Simulation summary

r2SCAN predicts that a Mg substitutional on Hf adjacent to a H interstitial defect in m-hafnium(IV) oxide (total magnetic moment 1 μB for q = -2 and 0 μB for q = -3, metastable configuration at q = -2) (remark: one charge is never the lowest (negative U); the pair isn't bound at some charges; from an extrapolated curve; such values missed their lab check) has a reorganisation energy λ for q = -3, starting at the q = -2 equilibrium geometry of 2.95 eV.
r2SCAN predicts that a N substitutional on O adjacent to a F interstitial defect in quartz (silicon(IV) oxide) (space group P3221, no. 154) (spin-polarized, total moment 0 μB at charge state 0 and 1 μB at charge state -1) (remark: a lower electronic state was found; such values missed their lab check) has a reorganisation energy λ for q = 0, starting at the q = -1 equilibrium geometry of 3.06 eV.
r2SCAN predicts that the Al self-interstitial in α-aluminum(III) oxide (spin-polarized, total moment 0 μB at charge state +3 and 1 μB at charge state +2) (remark: one charge is never the lowest (negative U); such values missed their lab check) has a reorganisation energy λ for q = +3, starting at the q = +2 equilibrium geometry of 3.06 eV, a Huang–Rhys factor on the q = +3 potential energy surface, starting from the q = +2 structure of 48, an effective phonon energy ħΩ in charge state +3, along the +3/+2 configuration coordinate of 61 meV, an effective phonon energy ħΩ in charge state +2, along the +3/+2 configuration coordinate of 56 meV and an emission FWHM at 0 K for hole capture in charge state +2 of 0.94 eV.